Relaxed structures from a DFT study of the reaction O-H* + SnBr4 → O-SnBr3* + HBr (first ligand exchange) on hydroxylated bixbyite In2O3(111), with 3.4 bridging OH per nm²

They can include metastable forms and reference structures, such as a clean host or a free molecule. Learned potentials proposed many of the starting structures, and made any amorphous part.

A slab (Br4H12In48O78Sn), relaxed in r2SCAN+rVV10 with the first 49 atoms held:
143
Lattice="14.3236 0 0 -7.1618 12.4046 0 0 0 27.5" pbc="T T F"
H 4.276 0.312 6.001
H 11.913 3.546 6
H 5.291 8.563 6
H 0.086 6.326 6.257
H -1.729 9.163 6.256
H 1.632 9.319 6.257
O 4.125 0.157 6.938
O 12.12 3.493 6.937
O 5.232 8.755 6.94
O -0.043 6.332 7.211
O 1.694 9.202 7.21
O -1.659 9.272 7.21
O 3.449 5.996 7.621
O -3.697 6.417 7.621
O 0.241 12.394 7.621
O 8.838 3.029 7.812
O 5.363 3.233 7.812
O 7.277 6.14 7.812
O 10.528 0.131 7.859
O 2.008 3.218 7.858
O 8.942 9.053 7.859
In -1.904 5.331 8.169
In 3.492 8.091 8.17
In -1.595 11.385 8.169
In 3.666 1.933 8.328
In 7.031 1.986 8.265
In 10.812 2.209 8.328
In 9.084 5.096 8.264
In 5.364 5.319 8.264
In 7 8.26 8.328
In -0.003 8.269 8.389
In 1.7 5.216 8.525
In -3.497 8.32 8.525
In 1.79 11.269 8.525
In 0.347 2.245 8.673
In -5.394 10.978 8.673
In 5.04 11.583 8.672
O 1.87 0.644 8.817
O 12.826 1.298 8.816
O 6.782 10.46 8.818
O -0.257 4.351 9.133
O 3.517 10.007 9.134
O -3.268 10.448 9.133
O 5.279 0.783 9.196
O 11.002 4.181 9.196
O 5.197 7.437 9.195
O -1.653 7.294 9.305
O 1.667 7.327 9.305
O -0.021 10.185 9.306
O 7.328 2.235 10.331
O 5.458 4.94 10.321
O 8.72 5.18 10.337
O 3.474 2.352 10.517
O 7.453 8.21 10.525
O 10.548 1.827 10.551
O 1.94 4.892 10.682
O -3.908 8.27 10.688
O 1.957 11.646 10.713
O 0.306 2.034 10.838
O -5.56 11.139 10.846
O 5.256 11.651 10.846
In 12.563 1.359 11.124
In 2.059 0.871 11.161
In 5.392 1.306 11.189
In 10.495 4.027 11.207
In 5.572 7.065 11.204
In 6.889 10.187 11.166
In 0.008 4.155 11.307
In -3.578 10.326 11.318
In 3.57 10.318 11.312
In 7.161 4.115 11.369
In 3.814 4.233 11.449
In 8.76 1.18 11.52
In 1.786 6.944 11.463
In 8.903 6.972 11.461
In -2.066 7.382 11.459
In 0.265 10.476 11.469
O -0.285 6.258 11.773
O 1.892 9.036 11.811
O -1.606 9.533 11.782
O -1.923 3.392 11.931
O 5.201 9.041 11.929
O -3.267 12.386 11.942
O 6.871 0.083 12.094
O 10.824 5.904 12.125
O 3.764 6.423 12.106
O 5.585 3.049 12.369
O 8.891 3.242 12.394
O 6.998 6.012 12.374
O 1.65 0.992 13.302
O 12.734 0.968 13.255
O 7.179 10.495 13.316
O 0.28 3.967 13.482
O 3.314 4.095 13.451
O 9.012 7.466 13.462
O -3.899 10.181 13.478
O 3.628 10.686 13.49
O 9.083 0.737 13.639
O -1.897 7.593 13.742
O 1.483 7.009 13.811
O 0.348 10.275 13.791
In -0.343 6.057 13.963
In 2.082 9.112 14.03
In -1.786 9.652 13.985
In -1.652 3.089 14.089
In 5.378 9.403 14.09
In -3.715 12.343 14.106
In 0.041 0 14.23
In 7.15 0.06 14.234
In 10.998 0.225 14.282
In 3.496 6.073 14.315
In 10.645 6.326 14.324
In 5.188 3.218 14.437
In 8.953 2.945 14.481
In 1.895 2.951 14.472
In 7.286 6.291 14.454
In 8.755 9.281 14.47
O 3.826 8.126 14.681
O -1.86 11.605 14.747
O -1.993 5.062 14.785
O 6.999 2.187 14.869
O 8.955 5.024 14.874
O 5.463 5.265 14.884
O 3.668 1.852 15.021
O 10.92 2.253 14.962
O 6.918 8.305 15.03
O 0.031 1.955 15.395
O -5.475 11.411 15.408
O 5.467 11.536 15.386
O 2.182 4.8 15.681
O -4.205 8.035 15.684
H -0.103 1.969 16.349
H 5.443 11.452 16.346
H -5.347 11.531 16.356
O 7.632 0.113 16.466
H 7.087 0.913 16.59
H 2.287 4.823 16.637
H -3.902 8.169 16.586
Br 2.264 10.062 16.714
Br -1.095 8.759 16.776
Sn -0.108 10.968 17.611
Br -2.358 12.01 18.137
Br 0.747 10.886 19.933

A slab (Br4H12In48O78Sn), relaxed in r2SCAN+rVV10 with the first 49 atoms held:
143
Lattice="14.3236 0 0 -7.1618 12.4046 0 0 0 27.5" pbc="T T F"
H 4.276 0.312 6.001
H 11.913 3.546 6
H 5.291 8.563 6
H 0.086 6.326 6.257
H -1.729 9.163 6.256
H 1.632 9.319 6.257
O 4.125 0.157 6.938
O 12.12 3.493 6.937
O 5.232 8.755 6.94
O -0.043 6.332 7.211
O 1.694 9.202 7.21
O -1.659 9.272 7.21
O 3.449 5.996 7.621
O -3.697 6.417 7.621
O 0.241 12.394 7.621
O 8.838 3.029 7.812
O 5.363 3.233 7.812
O 7.277 6.14 7.812
O 10.528 0.131 7.859
O 2.008 3.218 7.858
O 8.942 9.053 7.859
In -1.904 5.331 8.169
In 3.492 8.091 8.17
In -1.595 11.385 8.169
In 3.666 1.933 8.328
In 7.031 1.986 8.265
In 10.812 2.209 8.328
In 9.084 5.096 8.264
In 5.364 5.319 8.264
In 7 8.26 8.328
In -0.003 8.269 8.389
In 1.7 5.216 8.525
In -3.497 8.32 8.525
In 1.79 11.269 8.525
In 0.347 2.245 8.673
In -5.394 10.978 8.673
In 5.04 11.583 8.672
O 1.87 0.644 8.817
O 12.826 1.298 8.816
O 6.782 10.46 8.818
O -0.257 4.351 9.133
O 3.517 10.007 9.134
O -3.268 10.448 9.133
O 5.279 0.783 9.196
O 11.002 4.181 9.196
O 5.197 7.437 9.195
O -1.653 7.294 9.305
O 1.667 7.327 9.305
O -0.021 10.185 9.306
O 7.301 2.251 10.328
O 5.419 4.939 10.337
O 8.72 5.213 10.319
O 10.549 1.843 10.515
O 3.489 2.346 10.539
O 7.443 8.224 10.517
O 1.945 4.871 10.713
O -3.909 8.282 10.681
O 1.955 11.646 10.683
O -5.561 11.151 10.848
O 5.255 11.646 10.843
O 0.291 2.021 10.852
In 2.058 0.882 11.169
In 5.413 1.288 11.215
In 12.529 1.347 11.165
In 10.5 4.058 11.203
In 5.543 7.056 11.21
In 6.875 10.182 11.16
In -0.017 4.148 11.302
In -3.583 10.336 11.3
In 3.568 10.34 11.312
In 7.157 4.142 11.352
In 8.899 6.994 11.448
In 0.262 10.49 11.446
In 8.759 1.203 11.452
In 3.813 4.194 11.529
In 1.778 6.926 11.462
In -2.063 7.399 11.455
O -0.301 6.259 11.767
O 1.884 9.03 11.777
O -1.608 9.538 11.765
O -1.942 3.39 11.943
O 5.168 9.018 11.944
O -3.275 12.393 11.969
O 6.875 0.048 12.115
O 10.835 5.94 12.129
O 3.747 6.359 12.176
O 7.012 6.045 12.345
O 5.611 3.052 12.402
O 8.885 3.331 12.357
O 1.699 1.035 13.34
O 12.646 0.956 13.299
O 7.153 10.507 13.276
O 9.142 0.844 13.445
O 0.25 3.978 13.463
O 9.021 7.501 13.451
O -3.886 10.166 13.457
O 3.601 10.679 13.482
O 3.413 3.908 13.599
O 1.481 7.004 13.783
O -1.864 7.637 13.8
O 0.339 10.219 13.812
In -1.786 9.704 13.945
In -0.353 6.053 13.958
In 2.093 9.12 13.961
In -1.714 3.066 14.114
In 5.347 9.434 14.11
In -3.759 12.275 14.114
In -0.009 0.016 14.196
In 7.327 0.01 14.302
In 10.65 6.358 14.329
In 8.975 2.96 14.427
In 3.474 6.086 14.358
In 7.313 6.35 14.417
In 10.833 0.182 14.47
In 1.786 2.981 14.511
In 5.349 3.309 14.499
In 8.737 9.304 14.461
O -1.836 11.673 14.722
O 7.057 2.114 14.801
O -2.011 5.068 14.765
O 5.473 5.386 14.787
O 3.759 8.177 14.781
O 8.948 5.056 14.86
O 10.88 2.273 15.034
O 6.905 8.34 15.025
O -5.504 11.369 15.301
O -0.028 1.975 15.373
O 5.466 11.484 15.392
O 3.369 1.723 15.49
O 2.087 4.872 15.642
O -4.121 8.124 15.674
O 1.903 11.907 15.674
H -0.06 1.866 16.336
H 5.568 11.398 16.347
H -5.52 11.557 16.262
H 2.179 4.86 16.604
H -4.154 8.047 16.632
H 1.826 12.039 16.624
Br 5.507 3.382 17.344
Sn 3.492 1.735 17.489
Br 1.276 0.339 18.042
Br -2.278 12.277 18.364
Br 2.284 3.572 18.76

A slab (Br4H12In48O78Sn), relaxed in r2SCAN+rVV10 with the first 49 atoms held:
143
Lattice="14.3236 0 0 -7.1618 12.4046 0 0 0 27.5" pbc="T T F"
H 4.276 0.312 6.001
H 11.913 3.546 6
H 5.291 8.563 6
H 0.086 6.326 6.257
H -1.729 9.163 6.256
H 1.632 9.319 6.257
O 4.125 0.157 6.938
O 12.12 3.493 6.937
O 5.232 8.755 6.94
O -0.043 6.332 7.211
O 1.694 9.202 7.21
O -1.659 9.272 7.21
O 3.449 5.996 7.621
O -3.697 6.417 7.621
O 0.241 12.394 7.621
O 8.838 3.029 7.812
O 5.363 3.233 7.812
O 7.277 6.14 7.812
O 10.528 0.131 7.859
O 2.008 3.218 7.858
O 8.942 9.053 7.859
In -1.904 5.331 8.169
In 3.492 8.091 8.17
In -1.595 11.385 8.169
In 3.666 1.933 8.328
In 7.031 1.986 8.265
In 10.812 2.209 8.328
In 9.084 5.096 8.264
In 5.364 5.319 8.264
In 7 8.26 8.328
In -0.003 8.269 8.389
In 1.7 5.216 8.525
In -3.497 8.32 8.525
In 1.79 11.269 8.525
In 0.347 2.245 8.673
In -5.394 10.978 8.673
In 5.04 11.583 8.672
O 1.87 0.644 8.817
O 12.826 1.298 8.816
O 6.782 10.46 8.818
O -0.257 4.351 9.133
O 3.517 10.007 9.134
O -3.268 10.448 9.133
O 5.279 0.783 9.196
O 11.002 4.181 9.196
O 5.197 7.437 9.195
O -1.653 7.294 9.305
O 1.667 7.327 9.305
O -0.021 10.185 9.306
O 7.327 2.241 10.331
O 5.456 4.94 10.325
O 8.726 5.19 10.339
O 10.546 1.833 10.545
O 3.474 2.356 10.52
O 7.453 8.208 10.523
O 1.939 4.889 10.686
O -3.905 8.273 10.689
O 1.96 11.647 10.708
O 0.298 2.028 10.84
O -5.556 11.141 10.84
O 5.257 11.647 10.848
In 12.55 1.351 11.145
In 2.055 0.873 11.161
In 5.388 1.316 11.184
In 10.5 4.036 11.21
In 5.57 7.071 11.207
In 6.891 10.181 11.165
In 0.003 4.149 11.309
In -3.58 10.333 11.309
In 3.572 10.322 11.322
In 7.162 4.122 11.368
In 8.764 1.184 11.513
In 3.814 4.233 11.46
In 1.787 6.937 11.461
In 8.906 6.979 11.464
In -2.059 7.388 11.457
In 0.27 10.477 11.454
O -0.289 6.257 11.777
O 1.888 9.029 11.798
O -1.606 9.532 11.772
O -1.927 3.389 11.935
O 5.199 9.042 11.945
O -3.267 12.391 11.946
O 6.853 0.073 12.069
O 10.844 5.917 12.133
O 3.765 6.42 12.115
O 5.593 3.048 12.381
O 8.89 3.261 12.39
O 7.002 6.022 12.374
O 1.643 0.991 13.299
O 12.688 0.955 13.278
O 7.215 10.471 13.29
O 0.272 3.957 13.482
O 3.315 4.084 13.462
O 9.035 7.471 13.464
O -3.883 10.192 13.474
O 3.592 10.662 13.503
O 9.071 0.738 13.606
O 1.489 7.003 13.808
O -1.854 7.623 13.796
O 0.354 10.291 13.771
In -0.333 6.042 13.965
In 2.091 9.103 14.006
In -1.78 9.68 13.956
In -1.672 3.077 14.097
In 5.386 9.409 14.118
In -3.72 12.343 14.106
In 7.134 0.073 14.193
In -7.138 12.39 14.208
In 3.503 6.066 14.325
In 10.66 6.341 14.332
In 10.957 0.181 14.376
In 1.885 2.943 14.475
In 8.942 2.952 14.472
In 5.196 3.191 14.452
In 7.285 6.285 14.453
In 8.763 9.285 14.462
O 3.823 8.126 14.712
O -1.993 5.066 14.777
O -1.845 11.609 14.779
O 7.013 2.125 14.868
O 8.956 5.037 14.882
O 5.47 5.241 14.885
O 3.662 1.84 15.029
O 10.893 2.284 14.971
O 6.936 8.292 15.036
O 5.538 11.421 15.321
O 0.015 1.943 15.391
O -5.47 11.411 15.394
O 2.171 4.796 15.681
O -4.081 8.128 15.679
H -0.131 1.934 16.344
H 5.501 11.384 16.293
H -5.414 11.532 16.348
O 2.797 12.368 16.356
H 10 0.91 16.576
H 2.264 4.817 16.638
H -4.149 8.025 16.633
Br 1.441 9.517 16.823
Sn 2.482 11.438 18.198
Br 4.987 11.445 18.594
Br 8.37 1.109 18.775
Br 1.954 10.19 20.316

A slab (Br4H12In48O78Sn), relaxed in r2SCAN+rVV10 with the first 49 atoms held:
143
Lattice="14.3236 0 0 -7.1618 12.4046 0 0 0 27.5" pbc="T T F"
H 4.276 0.312 6.001
H 11.913 3.546 6
H 5.291 8.563 6
H 0.086 6.326 6.257
H -1.729 9.163 6.256
H 1.632 9.319 6.257
O 4.125 0.157 6.938
O 12.12 3.493 6.937
O 5.232 8.755 6.94
O -0.043 6.332 7.211
O 1.694 9.202 7.21
O -1.659 9.272 7.21
O 3.449 5.996 7.622
O -3.696 6.416 7.621
O 0.241 12.394 7.621
O 8.838 3.029 7.812
O 5.363 3.233 7.812
O 7.277 6.14 7.812
O 10.528 0.13 7.859
O 2.008 3.218 7.858
O 8.942 9.052 7.859
In -1.904 5.331 8.169
In 3.492 8.091 8.17
In -1.595 11.385 8.169
In 3.666 1.933 8.328
In 7.031 1.986 8.265
In 10.812 2.209 8.328
In 9.084 5.096 8.264
In 5.364 5.319 8.264
In 7 8.26 8.328
In -0.003 8.269 8.389
In 1.7 5.216 8.525
In -3.497 8.32 8.525
In 1.79 11.269 8.525
In 0.347 2.245 8.673
In -5.394 10.978 8.673
In 5.04 11.583 8.672
O 1.87 0.644 8.817
O 12.826 1.298 8.816
O 6.782 10.46 8.818
O -0.257 4.351 9.133
O 3.517 10.007 9.134
O -3.268 10.448 9.133
O 5.279 0.783 9.196
O 11.002 4.181 9.196
O 5.198 7.437 9.195
O -1.653 7.294 9.305
O 1.667 7.327 9.305
O -0.021 10.185 9.306
O 7.328 2.235 10.331
O 5.459 4.94 10.321
O 8.72 5.181 10.336
O 3.474 2.352 10.517
O 7.453 8.211 10.525
O 10.548 1.827 10.55
O 1.94 4.893 10.682
O -3.908 8.27 10.688
O 1.958 11.645 10.713
O 0.306 2.034 10.837
O -5.56 11.139 10.846
O 5.256 11.651 10.846
In 12.563 1.359 11.124
In 2.059 0.871 11.161
In 5.393 1.306 11.188
In 10.495 4.028 11.207
In 5.572 7.064 11.203
In 6.889 10.187 11.166
In 0.008 4.156 11.307
In -3.578 10.326 11.318
In 3.57 10.318 11.312
In 7.161 4.115 11.369
In 3.814 4.233 11.447
In 8.761 1.18 11.519
In 1.786 6.945 11.463
In 8.903 6.973 11.461
In -2.066 7.383 11.459
In 0.265 10.476 11.469
O -0.286 6.259 11.773
O 1.892 9.037 11.812
O -1.606 9.533 11.784
O -1.923 3.392 11.93
O 5.201 9.041 11.929
O -3.267 12.386 11.942
O 6.871 0.083 12.093
O 10.825 5.905 12.125
O 3.763 6.423 12.105
O 5.585 3.048 12.368
O 8.891 3.243 12.394
O 6.997 6.013 12.374
O 1.65 0.992 13.302
O 12.734 0.968 13.254
O 7.178 10.494 13.316
O 3.313 4.094 13.449
O 0.28 3.967 13.482
O 9.012 7.467 13.461
O -3.899 10.181 13.479
O 3.628 10.685 13.49
O 9.084 0.738 13.637
O -1.897 7.594 13.745
O 1.483 7.009 13.812
O 0.348 10.276 13.792
In -0.343 6.057 13.964
In 2.082 9.112 14.031
In -1.786 9.653 13.988
In -1.652 3.089 14.089
In 5.378 9.401 14.089
In -3.715 12.344 14.106
In 0.04 0 14.231
In 7.151 0.061 14.233
In 10.998 0.225 14.283
In 3.497 6.071 14.314
In 10.645 6.326 14.325
In 5.188 3.218 14.436
In 8.954 2.946 14.48
In 1.895 2.951 14.471
In 7.285 6.29 14.453
In 8.754 9.281 14.469
O 3.825 8.125 14.682
O -1.859 11.607 14.746
O -1.993 5.062 14.785
O 7 2.189 14.868
O 8.955 5.025 14.875
O 5.463 5.264 14.884
O 3.668 1.853 15.02
O 10.92 2.253 14.962
O 6.917 8.304 15.029
O 0.031 1.956 15.394
O -5.477 11.412 15.407
O 5.467 11.54 15.387
O 2.183 4.799 15.681
O -4.206 8.036 15.684
H -0.103 1.97 16.348
H 5.442 11.459 16.347
H -5.352 11.533 16.356
O 7.637 0.124 16.463
H 7.093 0.927 16.581
H 2.293 4.818 16.635
H -3.918 8.162 16.592
Br 2.263 10.077 16.713
Br -1.101 8.778 16.781
Sn -0.106 10.984 17.612
Br -2.348 12.04 18.14
Br 0.751 10.898 19.933

A slab (Br3H11In48O78Sn), relaxed in r2SCAN+rVV10 with the first 49 atoms held:
141
Lattice="14.3236 0 0 -7.1618 12.4046 0 0 0 27.5" pbc="T T F"
H 4.276 0.312 6.001
H 11.913 3.546 6
H 5.291 8.563 6
H 0.086 6.326 6.257
H -1.729 9.163 6.256
H 1.632 9.319 6.257
O 4.125 0.157 6.938
O 12.12 3.493 6.937
O 5.232 8.755 6.94
O -0.043 6.332 7.211
O 1.694 9.202 7.21
O -1.659 9.272 7.21
O 3.449 5.996 7.621
O -3.697 6.417 7.621
O 0.241 12.394 7.621
O 8.838 3.029 7.812
O 5.363 3.233 7.812
O 7.277 6.14 7.812
O 10.528 0.131 7.859
O 2.008 3.218 7.858
O 8.942 9.053 7.859
In -1.904 5.331 8.169
In 3.492 8.091 8.17
In -1.595 11.385 8.169
In 3.666 1.933 8.328
In 7.031 1.986 8.265
In 10.812 2.209 8.328
In 9.084 5.096 8.264
In 5.364 5.319 8.264
In 7 8.26 8.328
In -0.003 8.269 8.389
In 1.7 5.216 8.525
In -3.497 8.32 8.525
In 1.79 11.269 8.525
In 0.347 2.245 8.673
In -5.394 10.978 8.673
In 5.04 11.583 8.672
O 1.87 0.644 8.817
O 12.826 1.298 8.816
O 6.782 10.46 8.818
O -0.257 4.351 9.133
O 3.517 10.007 9.134
O -3.268 10.448 9.133
O 5.279 0.783 9.196
O 11.002 4.181 9.196
O 5.197 7.437 9.195
O -1.653 7.294 9.305
O 1.667 7.327 9.305
O -0.021 10.185 9.306
O 7.323 2.228 10.337
O 5.449 4.94 10.327
O 8.726 5.188 10.34
O 3.475 2.354 10.52
O 7.452 8.206 10.522
O 10.544 1.83 10.552
O 1.941 4.889 10.684
O -3.9 8.275 10.692
O 1.957 11.651 10.711
O 0.299 2.03 10.837
O -5.554 11.141 10.836
O 5.258 11.649 10.843
In 12.554 1.352 11.146
In 2.055 0.872 11.166
In 5.386 1.311 11.187
In 10.501 4.034 11.213
In 5.568 7.071 11.209
In 6.891 10.18 11.162
In 0.004 4.148 11.308
In -3.579 10.334 11.315
In 3.576 10.333 11.315
In 7.159 4.119 11.364
In 0.265 10.481 11.441
In 8.765 1.184 11.529
In 3.811 4.23 11.464
In 1.782 6.932 11.455
In 8.907 6.979 11.469
In -2.061 7.387 11.461
O -0.29 6.259 11.771
O 1.868 9.039 11.785
O -1.589 9.538 11.789
O -1.923 3.39 11.932
O 5.186 9.041 11.941
O -3.264 12.391 11.952
O 6.853 0.054 12.083
O 10.839 5.915 12.134
O 3.76 6.431 12.122
O 5.594 3.042 12.384
O 8.882 3.253 12.387
O 7.001 6.017 12.371
O 12.695 0.95 13.276
O 1.639 0.994 13.294
O 7.211 10.466 13.271
O 0.277 3.968 13.478
O 3.307 4.087 13.462
O 9.033 7.478 13.467
O -3.878 10.182 13.467
O 3.588 10.679 13.492
O 9.049 0.726 13.642
O 1.486 7.002 13.797
O -1.859 7.622 13.789
O 0.37 10.266 13.907
In -0.338 6.044 13.961
In 2.099 9.096 13.955
In -1.792 9.676 13.971
In -1.657 3.084 14.101
In 5.382 9.427 14.114
In -3.735 12.341 14.119
In 7.11 0.08 14.204
In -7.138 12.376 14.215
In 3.492 6.071 14.331
In 10.654 6.347 14.338
In 10.963 0.213 14.363
In 7.276 6.291 14.449
In 1.877 2.938 14.481
In 8.934 2.967 14.472
In 5.185 3.199 14.453
In 8.753 9.294 14.475
O 3.788 8.155 14.739
O -1.993 5.076 14.78
O -1.855 11.61 14.782
O 7.005 2.135 14.883
O 10.885 2.321 14.909
O 8.944 5.047 14.884
O 5.456 5.251 14.88
O 3.662 1.845 15.026
O 6.914 8.287 15.012
O -5.449 11.412 15.347
O 0.01 1.945 15.375
O 5.583 11.37 15.358
O 2.165 4.803 15.681
O -4.081 8.14 15.68
H -0.174 1.916 16.327
H -5.548 11.446 16.313
O 3.289 12.206 16.451
H 2.27 4.809 16.637
H -4.176 8.045 16.632
H 10.262 0.657 16.859
Sn 5.085 11.429 17.284
Br 7.366 10.564 18.117
Br 3.771 9.562 18.234
Br 12.571 1.288 18.356

A slab (Br3H11In48O78Sn), relaxed in r2SCAN+rVV10 with the first 49 atoms held:
141
Lattice="14.3236 0 0 -7.1618 12.4046 0 0 0 27.5" pbc="T T F"
H 4.276 0.312 6.001
H 11.913 3.546 6
H 5.291 8.563 6
H 0.086 6.326 6.257
H -1.729 9.163 6.256
H 1.632 9.319 6.257
O 4.125 0.157 6.938
O 12.12 3.493 6.937
O 5.232 8.755 6.94
O -0.043 6.332 7.211
O 1.694 9.202 7.21
O -1.659 9.272 7.21
O 3.449 5.996 7.621
O -3.697 6.417 7.621
O 0.241 12.394 7.621
O 8.838 3.029 7.812
O 5.363 3.233 7.812
O 7.277 6.14 7.812
O 10.528 0.131 7.859
O 2.008 3.218 7.858
O 8.942 9.053 7.859
In -1.904 5.331 8.169
In 3.492 8.091 8.17
In -1.595 11.385 8.169
In 3.666 1.933 8.328
In 7.031 1.986 8.265
In 10.812 2.209 8.328
In 9.084 5.096 8.264
In 5.364 5.319 8.264
In 7 8.26 8.328
In -0.003 8.269 8.389
In 1.7 5.216 8.525
In -3.497 8.32 8.525
In 1.79 11.269 8.525
In 0.347 2.245 8.673
In -5.394 10.978 8.673
In 5.04 11.583 8.672
O 1.87 0.644 8.817
O 12.826 1.298 8.816
O 6.782 10.46 8.818
O -0.257 4.351 9.133
O 3.517 10.007 9.134
O -3.268 10.448 9.133
O 5.279 0.783 9.196
O 11.002 4.181 9.196
O 5.197 7.437 9.195
O -1.653 7.294 9.305
O 1.667 7.327 9.305
O -0.021 10.185 9.306
O 7.324 2.227 10.338
O 5.451 4.94 10.328
O 8.726 5.186 10.341
O 3.475 2.355 10.519
O 7.453 8.206 10.523
O 10.543 1.829 10.552
O 1.943 4.89 10.683
O -3.899 8.276 10.693
O 1.956 11.653 10.711
O 0.3 2.029 10.836
O -5.554 11.14 10.837
O 5.258 11.647 10.84
In 12.553 1.351 11.148
In 2.055 0.872 11.166
In 5.384 1.313 11.185
In 10.5 4.031 11.215
In 5.569 7.071 11.209
In 6.891 10.18 11.163
In 0.005 4.148 11.306
In -3.579 10.335 11.316
In 3.576 10.335 11.314
In 7.161 4.117 11.368
In 0.263 10.483 11.437
In 8.766 1.185 11.534
In 3.813 4.232 11.465
In 1.782 6.931 11.453
In 8.907 6.979 11.47
In -2.061 7.387 11.462
O -0.29 6.26 11.77
O 1.861 9.041 11.781
O -1.587 9.539 11.794
O -1.921 3.392 11.927
O 5.186 9.041 11.941
O -3.264 12.391 11.951
O 6.849 0.052 12.08
O 10.838 5.915 12.134
O 3.76 6.436 12.124
O 5.592 3.043 12.384
O 8.883 3.25 12.396
O 7.001 6.017 12.372
O 12.692 0.944 13.269
O 1.641 0.995 13.293
O 7.208 10.469 13.274
O 0.28 3.97 13.473
O 3.308 4.092 13.463
O 9.032 7.477 13.469
O -3.88 10.182 13.468
O 3.588 10.679 13.487
O 9.039 0.718 13.648
O 1.487 7.001 13.795
O -1.859 7.622 13.791
In 2.099 9.092 13.944
O 0.372 10.268 13.935
In -0.338 6.043 13.959
In -1.794 9.675 13.975
In -1.653 3.079 14.095
In 5.379 9.436 14.111
In -3.74 12.343 14.119
In 7.095 0.09 14.197
In -7.141 12.383 14.215
In 3.493 6.077 14.334
In 10.654 6.343 14.339
In 10.952 0.212 14.381
In 1.878 2.942 14.481
In 8.94 2.958 14.489
In 5.183 3.204 14.454
In 7.278 6.291 14.45
In 8.75 9.294 14.476
O 3.785 8.164 14.75
O -1.993 5.073 14.775
O -1.861 11.61 14.785
O 7 2.14 14.881
O 10.895 2.309 14.887
O 8.945 5.044 14.885
O 5.455 5.257 14.882
O 3.662 1.847 15.025
O 6.909 8.289 15.008
O 0.015 1.953 15.367
O -5.453 11.412 15.351
O 5.578 11.405 15.364
O 2.167 4.808 15.681
O -4.082 8.139 15.681
H -0.183 1.915 16.316
H -5.549 11.446 16.316
O 3.241 12.085 16.444
H 2.269 4.813 16.638
H -4.179 8.042 16.633
H 2.529 11.475 16.668
Sn 5.064 11.415 17.29
Br 7.322 10.489 18.103
Br 12.563 1.287 18.27
Br 3.719 9.595 18.349

A slab (Br3H11In48O78Sn), relaxed in r2SCAN+rVV10 with the first 49 atoms held:
141
Lattice="14.3236 0 0 -7.1618 12.4046 0 0 0 27.5" pbc="T T F"
H 4.276 0.312 6.001
H 11.913 3.546 6
H 5.291 8.563 6
H 0.086 6.326 6.257
H -1.729 9.163 6.256
H 1.632 9.319 6.257
O 4.125 0.157 6.938
O 12.12 3.493 6.937
O 5.232 8.755 6.94
O -0.043 6.332 7.211
O 1.694 9.202 7.21
O -1.659 9.272 7.21
O 3.449 5.996 7.622
O -3.696 6.416 7.621
O 0.241 12.394 7.621
O 8.838 3.029 7.812
O 5.363 3.233 7.812
O 7.277 6.14 7.812
O 10.528 0.13 7.859
O 2.008 3.218 7.858
O 8.942 9.052 7.859
In -1.904 5.331 8.169
In 3.492 8.091 8.17
In -1.595 11.385 8.169
In 3.666 1.933 8.328
In 7.031 1.986 8.265
In 10.812 2.209 8.328
In 9.084 5.096 8.264
In 5.364 5.319 8.264
In 7 8.26 8.328
In -0.003 8.269 8.389
In 1.7 5.216 8.525
In -3.497 8.32 8.525
In 1.79 11.269 8.525
In 0.347 2.245 8.673
In -5.394 10.978 8.673
In 5.04 11.583 8.672
O 1.87 0.644 8.817
O 12.826 1.298 8.816
O 6.782 10.46 8.818
O -0.257 4.351 9.133
O 3.517 10.007 9.134
O -3.268 10.448 9.133
O 5.279 0.783 9.196
O 11.002 4.181 9.196
O 5.198 7.437 9.195
O -1.653 7.294 9.305
O 1.667 7.327 9.305
O -0.021 10.185 9.306
O 7.324 2.228 10.337
O 5.449 4.94 10.327
O 8.726 5.188 10.339
O 3.475 2.354 10.52
O 7.452 8.206 10.522
O 10.544 1.83 10.552
O 1.941 4.889 10.684
O -3.9 8.275 10.692
O 1.957 11.651 10.711
O 0.299 2.03 10.837
O -5.554 11.14 10.836
O 5.258 11.649 10.843
In 12.553 1.353 11.146
In 2.055 0.872 11.166
In 5.385 1.311 11.187
In 10.501 4.034 11.213
In 5.567 7.071 11.208
In 6.891 10.18 11.162
In 0.004 4.148 11.308
In -3.578 10.334 11.314
In 3.576 10.333 11.315
In 7.159 4.119 11.364
In 0.266 10.48 11.442
In 8.765 1.184 11.528
In 3.812 4.23 11.465
In 1.783 6.932 11.455
In 8.906 6.98 11.469
In -2.061 7.387 11.46
O -0.29 6.259 11.771
O 1.868 9.038 11.784
O -1.589 9.537 11.788
O -1.923 3.391 11.932
O 5.186 9.041 11.941
O -3.264 12.391 11.952
O 6.853 0.055 12.082
O 10.839 5.916 12.134
O 3.76 6.431 12.122
O 5.594 3.042 12.383
O 8.882 3.253 12.387
O 7 6.018 12.371
O 1.639 0.994 13.294
O 12.695 0.95 13.276
O 7.211 10.466 13.271
O 0.276 3.968 13.478
O 3.307 4.087 13.462
O 9.033 7.479 13.466
O -3.877 10.182 13.466
O 3.589 10.679 13.491
O 9.048 0.726 13.641
O 1.486 7.002 13.798
O -1.859 7.622 13.789
O 0.37 10.266 13.903
In -0.338 6.045 13.96
In 2.1 9.096 13.955
In -1.792 9.676 13.97
In -1.657 3.084 14.101
In 5.382 9.428 14.114
In -3.735 12.341 14.119
In 7.11 0.081 14.203
In -7.138 12.376 14.214
In 3.492 6.072 14.332
In 10.654 6.347 14.338
In 10.963 0.213 14.363
In 7.276 6.292 14.449
In 1.877 2.938 14.481
In 8.933 2.968 14.472
In 5.185 3.199 14.453
In 8.752 9.294 14.474
O 3.788 8.155 14.738
O -1.994 5.076 14.779
O -1.854 11.61 14.782
O 7.005 2.135 14.883
O 10.885 2.321 14.908
O 8.944 5.048 14.884
O 5.456 5.252 14.88
O 3.662 1.845 15.026
O 6.915 8.287 15.013
O -5.449 11.411 15.347
O 0.012 1.945 15.376
O 5.584 11.37 15.357
O 2.168 4.803 15.681
O -4.081 8.138 15.679
H -0.17 1.917 16.328
H -5.548 11.446 16.313
O 3.285 12.194 16.447
H 2.27 4.812 16.638
H -4.175 8.043 16.632
H 10.247 0.639 16.864
Sn 5.084 11.425 17.282
Br 7.368 10.571 18.117
Br 3.776 9.549 18.224
Br 12.553 1.286 18.354
